r²SCAN molecular dynamics predicts that the recoil ejection of O from the surface of monolayer of MoS2, then modified (added O: 0.7 per nm²) (kick along the outward normal to the O atom, which has 1 O-S bond to the surface and is outermost, 1.40 nm² cell at 0 K, one trajectory after a recoil of 4.231 eV) has a greatest force pulling the O back of 5.99 eV/Å, a rise of the O at the greatest force of 0.35 Å, an angle of its flight from the normal (as the O comes clear) of 0 degrees, a kinetic energy of its lateral motion (as the O comes clear) of 0.00 eV, a kinetic energy of the slab (as the O comes clear) of 0.32 eV and a largest displacement in the slab (as the O comes clear) of 0.15 Å.

r²SCAN molecular dynamics gives the recoil ejection of O from the surface of α-quartz SiO2(0001) with 9.7 F per nm² (kick along the outward normal to the O atom, which has 2 O-Si bonds to the surface and lies 1.87 Å below the highest atom, 1.44 nm² cell at 0 K, one trajectory after a recoil of 12.62 eV) a greatest force pulling the O back of 7.22 eV/Å, a rise of the O at the greatest force of 1.14 Å, an angle of its flight from the normal (as the O comes clear) of 28 degrees, a kinetic energy of its lateral motion (as the O comes clear) of 0.10 eV, a kinetic energy of the slab (as the O comes clear) of 2.38 eV and a largest displacement in the slab (as the O comes clear) of 1.28 Å.